{"compound": "OZn", "system": "Al substituting for Zn adjacent to Cu substituting for Zn, charge +1, spin 1/2, about Cs symmetry, nucleus: Cu with 4 O at 1.92 to 2.18 Å, part of the defect and with the most spin", "method": "PBEsol on HSE06 geometries", "remark": "transition-metal guests' couplings missed their lab check; the orbital term is left out, and may be large", "anisotropic part (A∥ − A_iso)/2 of the ⁶³Cu hyperfine interaction [MHz]": -204}